DFT results

[PBEsol] ScGe (scandium monogermanide) in #63, under biaxial strain of -0.8% in the (001) plane (remark: without LO-TO splitting): highest optical phonon frequency at Γ = 273 cm-1
[PBEsol] Sr₃YAl₈ intermetallic in #156 (remark: without LO-TO splitting): highest optical phonon frequency at Γ = 302 cm-1
[PET-OMat-S+D3(BJ) (machine-learned potential)] As₅BGa₄ in #119 (remark: without LO-TO splitting): highest optical phonon frequency at Γ = 557 cm-1
[LDA] AsRbS₂ in #9 (remark: without LO-TO splitting): highest optical phonon frequency at Γ = 429 cm-1
[PET-OMat-S+D3(BJ) (machine-learned potential)] GeSi₂Sn₃ in #44, under biaxial strain of -1.5% in the (001) plane (remark: without LO-TO splitting): highest optical phonon frequency at Γ = 389 cm-1
[r²SCAN+rVV10] hafnium platinum sulfide (HfPt₂S₆) in #12 (remark: without LO-TO splitting): highest optical phonon frequency at Γ = 353 cm-1
[SevenNet-l3i5 (machine-learned potential)] EuAg₂Zn₂ intermetallic in #139, constrained to the CaAg₂Zn₂ lattice (remark: without LO-TO splitting): highest optical phonon frequency at Γ = 187 cm-1
[PBEsol] ruthenium platinum oxide (RuPtO₄) in #65, under 2 GPa (remark: without LO-TO splitting): highest optical phonon frequency at Γ = 735 cm-1